| Formula | Space group | Method | Result |
|---|---|---|---|
| GaAl5Sb3As3 | P3m1 | HSE | calculated min. direct gap 0.556 eV |
| Ni5Sb | Cmmm | HISS | volume per atom 11.6 Å^3/atom |